Calculations on CrB-type yttrium monosilicide (-3% axial strain in the [010] direction) with WC yield a volume per atom of 21 Å³/atom.

Calculations on Pb2TiNbO6 in P4/mmm (+1% biaxial strain in the (001) plane) with r2SCAN+rVV10+SOC yield a volume per atom of 13 Å³/atom.